First-principles data

1. V2WIr5 [Pbam]: r2SCAN volume 14.1 Å³ per atom
2. C6H9ClN2O2 [C2/c]: HSE06 computed band gap 5.46 eV